{"formula": "amorphous SiO2 with 4.1 OH per nm²", "case": "reaction OH* + Hhfac → hfac* + H2O (Hhfac = hexafluoroacetylacetone (enol)), 1.45 nm² cell, gas at 10 Pa", "xc": "transition-state theory on HSE06-D3(BJ)//r2SCAN+rVV10", "remark": "r2SCAN+rVV10 missed its lab check on sticking probabilities; one patch of a glass that a learned potential made; the slab has a lower form", "Arrhenius activation energy at 250 °C, relative to the adsorbed state [eV]": 1.17, "log10 of the rate constant from the adsorbed state in s⁻¹ at 250 °C": -0.6, "log10 of the rate constant of the reverse reaction in s⁻¹ at 250 °C": 3.6, "log10 of the reaction probability per impingement at T = 250 °C": -12.0}
{"formula": "bare TiN(100)", "case": "reaction MoF6 → MoF5* + F* at a full inhibitor layer of acetylacetone (enol) (bound by Hacac → C5H7O2* + ½ H2; 3.4 per nm²), 1.78 nm² cell, gas at 10 Pa", "xc": "transition-state theory on r2SCAN+rVV10", "remark": "not checked against measurements; each molecule is taken to wait as the bound ion; from a constrained structure, not a true saddle; its electronic state is in doubt; the adsorbed precursor is ionized, so this holds only at about one per cell; the top may be a constrained point on the way into the layer; with estimated vibrations", "Arrhenius activation energy at 400 °C, relative to the adsorbed state [eV]": 1.47, "log10 of the prefactor of the reaction from the adsorbed state in s⁻¹ at 400 °C": 12.2, "log10 of the rate constant from the adsorbed state in s⁻¹ at 400 °C": 1.2, "log10 of the gross forward rate per site in s⁻¹ at 400 °C, not corrected for the reverse reaction": 1.2}
{"formula": "clean (110) facet of Mo", "case": "reaction MoO2Cl2 → MoOCl2* + O* at a full inhibitor layer of acetylacetone (enol) (bound by Hacac → C5H7O2* + ½ H2; 3.3 per nm²), 1.54 nm² cell, gas at 10 Pa", "xc": "transition-state theory on rev-vdW-DF2//r2SCAN+rVV10", "remark": "not checked against measurements; from a constrained structure, not a true saddle; the adsorbed precursor is ionized, so this holds only at about one per cell; the inhibitors move aside, over an unknown barrier; the top may be a constrained point on the way into the layer; with estimated vibrations", "Arrhenius activation energy at 400 °C, relative to the adsorbed state [eV]": 0.79, "log10 of the rate constant from the adsorbed state in s⁻¹ at 400 °C": 5.9, "log10 of the gross forward rate per site in s⁻¹ at 400 °C, not corrected for the reverse reaction": -2.5}
{"formula": "amorphous Si3N4 with 4.3 NH2 and 4.3 NH per nm²", "case": "reaction [C5HF6O2]* + Mo(CO)6 → [C5HF6O2]Mo(CO)5* + CO at a full inhibitor layer of hexafluoroacetylacetone (enol) (bound by Hhfac + NH2* → C5HO2F6* + NH3; 1.7 per nm²), less one molecule per cell,, 1.16 nm² cell, gas at 10 Pa", "xc": "transition-state theory on ωB97M-V//r2SCAN+rVV10", "remark": "not checked against measurements; its edge-sharing tetrahedra may be unusually reactive; one patch of a glass that a learned potential made; the slab has a lower form; with estimated vibrations", "Arrhenius activation energy at 250 °C, relative to the adsorbed state [eV]": 1.45, "log10 of the rate constant from the adsorbed state in s⁻¹ at 250 °C": -1.0, "log10 of the rate constant of the reverse reaction in s⁻¹ at 250 °C": 8.3, "log10 of the reaction probability per impingement at T = 250 °C": -10.9}
{"formula": "non-crystalline Al2O3 with 7.2 surface OH groups per square nanometer", "case": "reaction OH* + triazole → C2H2N3* + H2O (triazole = 1,2,4-triazole), 1.11 nm² cell, gas at 10 Pa", "xc": "transition-state theory on rev-vdW-DF2//r2SCAN+rVV10", "remark": "this method missed its lab check on sticking probabilities; a lower path may exist; includes a surface proton's move; one patch of a glass that a learned potential made; other bonds change too; the slab has a lower form", "Arrhenius activation energy at 250 °C, relative to the adsorbed state [eV]": 1.23, "log10 of the rate constant from the adsorbed state in s⁻¹ at 250 °C": 0.3}
{"formula": "non-crystalline HfO2 with 6.7 surface OH groups per square nanometer", "case": "reaction O-H* + HfCp2Cl2 → O-Hf(C5H5)2Cl* + HCl (HfCp2Cl2 = dichlorobis(cyclopentadienyl)hafnium) at a full inhibitor layer of bis(dimethylamino)dimethylsilane (bound by SiMe2(NMe2)2 + H* → SiC4H12N* + C2H7N; 1.7 per nm²), 1.19 nm² cell, gas at 10 Pa", "xc": "transition-state theory on rev-vdW-DF2//r2SCAN+rVV10", "remark": "not checked against measurements; from a constrained structure, not a true saddle; one patch of a glass that a learned potential made; with estimated vibrations", "Arrhenius activation energy at 250 °C, relative to the adsorbed state [eV]": 1.47, "log10 of the rate constant from the adsorbed state in s⁻¹ at 250 °C": -0.7, "log10 of the reaction probability per impingement at T = 250 °C": -16.1}
{"formula": "clean (0001) facet of Ru", "case": "reaction Ru(EtCp)2 → C14H17Ru* + H* (by C-H scission; Ru(EtCp)2 = bis(ethylcyclopentadienyl)ruthenium) at a full inhibitor layer of butylamine (bound by BuNH2 → C4H10N* + ½ H2; 2.5 per nm²), less one molecule per cell,, 1.57 nm² cell, gas at 10 Pa", "xc": "transition-state theory on r2SCAN+rVV10", "remark": "not checked against measurements; a higher saddle may lie on the way; an unconfirmed saddle; the inhibitors move aside, over an unknown barrier; with estimated vibrations", "Arrhenius activation energy at 250 °C, relative to the adsorbed state [eV]": 0.23, "log10 of the prefactor of the reaction from the adsorbed state in s⁻¹ at 250 °C": 13.1, "log10 of the rate constant from the adsorbed state in s⁻¹ at 250 °C": 10.9, "log10 of the rate constant of the reverse reaction in s⁻¹ at 250 °C": -0.8, "log10 of the reaction probability per impingement at T = 250 °C": 0.0}
{"formula": "clean (110) facet of W", "case": "reaction Ru(EtCp)2 → C14H17Ru* + H* (by C-H scission; Ru(EtCp)2 = bis(ethylcyclopentadienyl)ruthenium) at a full inhibitor layer of bis(dimethylamino)dimethylsilane (bound by SiMe2(NMe2)2 → SiC4H12N* + C2H6N*; 1.3 per nm²), less one molecule per cell,, 1.48 nm² cell, gas at 10 Pa", "xc": "transition-state theory on optB88-vdW//r2SCAN+rVV10", "remark": "not checked against measurements; with estimated vibrations", "Arrhenius activation energy at 250 °C, relative to the adsorbed state [eV]": 0.66, "log10 of the rate constant from the adsorbed state in s⁻¹ at 250 °C": 6.7, "log10 of the rate constant of the reverse reaction in s⁻¹ at 250 °C": 4.7, "log10 of the reaction probability per impingement at T = 250 °C": 0.0}
{"formula": "non-crystalline TiO2 with 4.1 surface OH groups per square nanometer", "case": "reaction C6H11O* + H2 → C6H12O + H* at a full inhibitor layer of 3-hexyne (bound by hexyne + H* → C6H11*; 2.7 per nm²), 1.46 nm² cell, gas at 10 Pa", "xc": "transition-state theory on r2SCAN+rVV10", "remark": "this method missed its lab check on layers' densities and losses; one patch of a glass that a learned potential made", "Arrhenius activation energy at 250 °C, relative to the adsorbed state [eV]": 1.48, "log10 of the prefactor of the reaction from the adsorbed state in s⁻¹ at 250 °C": 10.1, "log10 of the rate constant from the adsorbed state in s⁻¹ at 250 °C": -4.2, "log10 of the rate constant of the reverse reaction in s⁻¹ at 250 °C": 11.6, "E_a for desorption of the gaseous product (Arrhenius, 250 °C) [eV]": 0.79, "log10 of the pre-exponential factor for product desorption in s⁻¹ at 250 °C": 18.1}
{"formula": "clean (111) facet of Cu", "case": "reaction HfCp(NMe2)3 → C11H22HfN3* + H* (by C-H scission; HfCp(NMe2)3 = (cyclopentadienyl)tris(dimethylamido)hafnium) at a full inhibitor layer of acetic acid (bound by AcOH → C2H3O2* + ½ H2; 6.7 per nm²), less one molecule per cell,, 1.48 nm² cell, gas at 10 Pa", "xc": "transition-state theory on optB88-vdW//r2SCAN+rVV10", "remark": "not checked against measurements; an unconfirmed saddle; with estimated vibrations", "Arrhenius activation energy at 250 °C, relative to the adsorbed state [eV]": 1.09, "log10 of the rate constant from the adsorbed state in s⁻¹ at 250 °C": 2.2, "log10 of the reaction probability per impingement at T = 250 °C": -9.7}